Computed values

Ga4PAsSb2 in Amm2, at 1.5 GPa by sX-LDA => theoretical band gap 0.43 eV
Pd₂TeSeS₂ in P1, (001)-plane biaxial strain: -1% by HSE => theoretical band gap 1.36 eV